Calculated properties

compound, space group, system, functional, wavenumber of the lowest-lying optical phonon at the Brillouin zone centre (negative if imaginary) [cm⁻¹]
TiAsCl, "P3m1, no. 156", +2% biaxial strain in the (0001) plane, optB88-vdW, 117.9
Ge7C, P3m1, -, LDA, 50.48
MgZnGe₂O₆, "R3, no. 146", -, rigid-ion Morse (force field), 168.9
InGa₂AlO₆, "R3, no. 146", -, SevenNet-0 (machine-learned potential), 134.8
In3GaSe4, P3m1, -, LDA, 14.91
CdSnSe₂, "P3m1, no. 156", on the lattice of CdZnSe2, LDA, -56.33
InGaAlSb₃, "P3m1, no. 156", -, GGA-PBE, 39.85
C15 SrRh₂, -, -, r²SCAN, 76.59
ordered Hf₀.₅Zr₀.₅Cl₄, "P2, no. 3", -, MACE-MPA-0+D3(BJ) (machine-learned potential), 39.36
In₂Ga₂AlSb₅, "R3m, no. 160", -, MACE-MPA-0+D3(BJ) (machine-learned potential), 26.83
LaPb₂TaO₆, "P4/mmm, no. 123", -, GGA-PBE, -328.7
1T-HfSe₂, -, -, optB88-vdW, 91.16